DFT results

compound  case  theory  remark  segregation energy at the most favorable site relative to the corresponding bulk Al3Sc site, negative if segregating [eV]
S substituting for Sc at the Σ11 (113)[1-10] symmetric tilt grain boundary in L12 Al3Sc  0.9 solute atoms per nm²  r2SCAN  not checked against measurements  -1.66